Calculated properties

[r2SCAN+D3] YNiAl (space group P-62m): mean atomic volume = 17.8 Å^3/atom
[RPBE] AuCl3 (space group P21/c) (remark: it relaxed far from the starting structure): computed minimum vertical gap between the valence and conduction bands = 1.46 eV